When TiPt2Si6 [P-3m1] is calculated with DFT-r2SCAN, the electronic density of states near the Fermi level (within about 0.2 eV) is 0.384 states/eV per atom.
When LiRhCo2C [P4/mmm] is calculated with PBEsol+SOC, the electronic density of states near the Fermi level (within about 0.2 eV) is 0.946 states/eV per atom, the largest single-site spin moment (m_max) is 0.910 μB and the max. abs. orbital moment on a single atom is 0.030 μB.
When Ca2Ag4Zn3Ga [P-4m2] is calculated with DFT-PBEsol (remark: doubtful), the electronic density of states near the Fermi level (within about 0.2 eV) is 0.408 states/eV per atom.
When URhGa5 [P4/mmm] (+0.8% uniaxial strain along [100]) is calculated with MS1, the electronic density of states near the Fermi level (within about 0.2 eV) is 0.582 states/eV per atom.
When Ti3TaTl2C2 [P3m1] (3 GPa) is calculated with DFT-PBEsol, the electronic density of states near the Fermi level (within about 0.2 eV) is 0.364 states/eV per atom.
When Bi2RuFeO6 [Cm] is calculated with DFT-PBEsol, the electronic density of states near the Fermi level (within about 0.2 eV) is 0.656 states/eV per atom, the spin polarization near the Fermi level is -46.27 % and the largest single-site spin moment (m_max) is 3.353 μB.
We ran r2SCAN+rVV10 on Pd2Se3 [R-3m] (2 GPa) and found that its electronic density of states near the Fermi level (within about 0.2 eV) is 0.510 states/eV per atom.
When CeAu6Si2 [P4/mmm] is calculated with PBEsol+SOC (remark: doubtful), the electronic density of states near the Fermi level (within about 0.2 eV) is 1.047 states/eV per atom.
When SnGeTe3 [P-31m] is calculated with SCAN, the electronic density of states near the Fermi level (within about 0.2 eV) is 0.366 states/eV per atom.
We ran DFT-PBEsol on Ag5PdAl [P1] (at 12 GPa) and found that its electronic density of states near the Fermi level (within about 0.2 eV) is 0.289 states/eV per atom.
We ran DFT-HSE06 on Ti3Mo4 [I4/mmm] (5 GPa) and found that its electronic density of states near the Fermi level (within about 0.2 eV) is 0.740 states/eV per atom.
When CeIrAl4Ga2 [P4/mmm] is calculated with r2SCAN+SOC, the electronic density of states near the Fermi level (within about 0.2 eV) is 0.833 states/eV per atom.
When CoPtAgCu [Pmm2] is calculated with rMS-RPBEl, the electronic density of states near the Fermi level (within about 0.2 eV) is 0.594 states/eV per atom, the mean carrier speed at the Fermi energy is 4.532 10⁵ m/s, the spin polarization near the Fermi level is -40.53 % and the largest single-site spin moment (m_max) is 2.102 μB.
We ran OFR2 on V3Ta5 [P4/mmm] (+2% biaxial strain parallel to (001)) and found that its electronic density of states near the Fermi level (within about 0.2 eV) is 1.679 states/eV per atom.
We ran DFT-r2SCAN on B2 NiMn (+0.5% biaxial strain parallel to (001)) and found that its electronic density of states near the Fermi level (within about 0.2 eV) is 0.519 states/eV per atom, its mean carrier speed at the Fermi energy is 4.218 10⁵ m/s, its spin polarization near the Fermi level is -38.31 %, its largest single-site spin moment (m_max) is 3.889 μB, its orbital magnetic moment of the most magnetic element is 0.002 μB and its strain-induced change in total energy is 0.382 meV/atom.
We ran DFT-r2SCAN on Pt3Cu4 [R3m] (-1.5% biaxial strain parallel to (10-10)) and found that its electronic density of states near the Fermi level (within about 0.2 eV) is 0.467 states/eV per atom, its strain-induced change in total energy is 6.967 meV/atom and its avg. in-plane stress (+ = tension) is -5.490 GPa.
We ran SOGGA on Ti2Mo2N3 [I4/mmm] and found that its electronic density of states near the Fermi level (within about 0.2 eV) is 0.378 states/eV per atom.
When Cu4Ag3Sn3 [P3m1] (-4.5% biaxial strain parallel to (0001)) is calculated with DFT-PBEsol, the electronic density of states near the Fermi level (within about 0.2 eV) is 0.368 states/eV per atom, the strain-induced change in total energy is 25.34 meV/atom and the avg. in-plane stress (+ = tension) is -5.058 GPa.
We ran SCAN on NbRhCoCu [F-43m] and found that its electronic density of states near the Fermi level (within about 0.2 eV) is 0.291 states/eV per atom and its mean carrier speed at the Fermi energy is 3.760 10⁵ m/s.
We ran DFT-PBEsol on RuFe2ZnC [P4/mmm] and found that its electronic density of states near the Fermi level (within about 0.2 eV) is 0.670 states/eV per atom, its spin polarization near the Fermi level is -48.67 %, its isotropic shear modulus μ (Hill approximation) is 115.0 GPa, its Young's modulus (Voigt–Reuss–Hill average) is 296.0 GPa, its elastic modulus C11 is 426.8 GPa and its elastic modulus C12 is 126.4 GPa.
When AgCuF3 [Pm-3m] is calculated with DFT (LDA), the electronic density of states near the Fermi level (within about 0.2 eV) is 0.324 states/eV per atom.
We ran DFT (LDA) on hexagonal MoP and found that its electronic density of states near the Fermi level (within about 0.2 eV) is 0.409 states/eV per atom and its mean carrier speed at the Fermi energy is 6.002 10⁵ m/s.
When VNi3 [P63/mmc] (same cell size and shape as VCu3) is calculated with OFR2, the electronic density of states near the Fermi level (within about 0.2 eV) is 1.063 states/eV per atom and the largest single-site spin moment (m_max) is 0.744 μB.
We ran HISS+SOC on 2H-TaSe2 (-3% axial strain along [11-20] at fixed cross-section) and found that its electronic density of states near the Fermi level (within about 0.2 eV) is 0.441 states/eV per atom.